Computed values

MnAg$_2$AsSe$_4$ in I-4, No. 82 was studied in r²SCAN+rVV10, where its ρλ product along the least favorable axis equals 412 ×10⁻¹⁶ Ω m² and its charge-current spin polarization P$_j$ equals 80 %.
La5Ru2Pt in I4/mcm was studied in r2SCAN, where its ρλ product along the least favorable axis equals 29.7 ×10⁻¹⁶ Ω m².
Within r²SCAN+rVV10, Pd$_5$Ba$_2$Sb$_4$ in Fmmm, No. 69 is found to have a ρλ product along the least favorable axis of 32.5 ×10⁻¹⁶ Ω m².
Within r2SCAN, Ho2FeC4 in Ibam is found to have a ρλ product along the least favorable axis of 758 ×10⁻¹⁶ Ω m².
Within r2SCAN, Cu$_2$Pt$_4$Mg$_2$B in I4/mmm, No. 139 is found to have a ρλ product along the least favorable axis of 17.5 ×10⁻¹⁶ Ω m².
Within r2SCAN, Rh$_4$Mg$_7$Ca$_3$ in C2/m, No. 12 is found to have a ρλ product along the least favorable axis of 25.2 ×10⁻¹⁶ Ω m².
Within r2SCAN, ZnRhRuTi in P4mm, No. 99 is found to have a ρλ product along the least favorable axis of 12.3 ×10⁻¹⁶ Ω m².
Al$_2$Ag$_3$Zr$_2$ in Cmmm, No. 65 was studied in r2SCAN, where its ρλ product along the least favorable axis equals 34.1 ×10⁻¹⁶ Ω m².
AlFe$_2$VB$_4$ in Pmmm, No. 47 was studied in r2SCAN, where its ρλ product along the least favorable axis equals 174 ×10⁻¹⁶ Ω m².
Ga$_3$MnV$_{12}$ in Pmmm, No. 47 was studied in r2SCAN, where its ρλ product along the least favorable axis equals 19.4 ×10⁻¹⁶ Ω m² and its charge-current spin polarization P$_j$ equals -29 %.
Within r2SCAN, Pd$_{12}$HfMg$_3$ in P4/mmm, No. 123 is found to have a ρλ product along the least favorable axis of 19.5 ×10⁻¹⁶ Ω m².
Within r2SCAN, Zn$_4$Ag in Immm, No. 71 is found to have a ρλ product along the least favorable axis of 11.8 ×10⁻¹⁶ Ω m².
W$_3$Ta$_5$ in Cmmm, No. 65 was studied in r2SCAN, where its ρλ product along the least favorable axis equals 7.91 ×10⁻¹⁶ Ω m².
Sn$_3$ZnRh$_4$Ca$_2$ in P-4m2, No. 115 was studied in r2SCAN, where its ρλ product along the least favorable axis equals 24.0 ×10⁻¹⁶ Ω m².
Within r2SCAN, Pa3Cu2Si4 in C2/m is found to have a ρλ product along the least favorable axis of 35.4 ×10⁻¹⁶ Ω m² and a charge-current spin polarization P$_j$ of -18 %.
Within r2SCAN, AuPdMn$_2$ in Pmmm, No. 47 is found to have a ρλ product along the least favorable axis of 19.5 ×10⁻¹⁶ Ω m².
Mg2Zn2In3 in Cmmm was studied in r2SCAN, where its ρλ product along the least favorable axis equals 12.5 ×10⁻¹⁶ Ω m².
Within r2SCAN, Ga$_3$Rh$_2$Ba in Cmcm, No. 63 is found to have a ρλ product along the least favorable axis of 22.0 ×10⁻¹⁶ Ω m².
Within r2SCAN, Sc2ZrGa in P4/mmm is found to have a ρλ product along the least favorable axis of 15.4 ×10⁻¹⁶ Ω m² and a charge-current spin polarization P$_j$ of 9 %.
Within r2SCAN, Cu$_3$NiCa$_2$Ge$_4$ in P-4m2, No. 115 is found to have a ρλ product along the least favorable axis of 20.0 ×10⁻¹⁶ Ω m².
MnHg$_2$CsI$_8$ in P-1, No. 2 was studied in r²SCAN+U+rVV10, where its ρλ product along the least favorable axis equals 357 ×10⁻¹⁶ Ω m² and its charge-current spin polarization P$_j$ equals 81 %.
Sn$_2$Sr$_8$Ge in C2/m, No. 12 was studied in r2SCAN, where its ρλ product along the least favorable axis equals 102 ×10⁻¹⁶ Ω m² and its charge-current spin polarization P$_j$ equals 52 %.
NiLa$_2$Sb in Pnma, No. 62 was studied in r²SCAN+rVV10, where its ρλ product along the least favorable axis equals 213 ×10⁻¹⁶ Ω m².
Within r2SCAN, Au$_3$Ag in Cmmm, No. 65 is found to have a ρλ product along the least favorable axis of 9.83 ×10⁻¹⁶ Ω m².
Bi$_4$Sc$_3$Sr$_2$ in P2$_1$/c, No. 14 was studied in r²SCAN+rVV10, where its ρλ product along the least favorable axis equals 121 ×10⁻¹⁶ Ω m² and its charge-current spin polarization P$_j$ equals 95 %.
Within r2SCAN, Ag7Al3 in C2/m is found to have a ρλ product along the least favorable axis of 12.0 ×10⁻¹⁶ Ω m².
AuPt$_2$Ca$_3$ in P4/mmm, No. 123 was studied in r2SCAN, where its ρλ product along the least favorable axis equals 20.8 ×10⁻¹⁶ Ω m².
Within r2SCAN, Al$_3$PdHf$_3$Si$_2$ in P-62m, No. 189 is found to have a ρλ product along the least favorable axis of 20.2 ×10⁻¹⁶ Ω m².
Ir$_2$NiSc in P4/mmm, No. 123 was studied in r2SCAN, where its ρλ product along the least favorable axis equals 9.91 ×10⁻¹⁶ Ω m².
Within r2SCAN, Ga$_2$ZnNi$_2$ in P4/mbm, No. 127 is found to have a ρλ product along the least favorable axis of 17.6 ×10⁻¹⁶ Ω m².
InNi$_6$Ta in P4/mmm, No. 123 was studied in r2SCAN, where its ρλ product along the least favorable axis equals 49.5 ×10⁻¹⁶ Ω m².
LaCuSi in Immm was studied in r2SCAN, where its ρλ product along the least favorable axis equals 48.9 ×10⁻¹⁶ Ω m².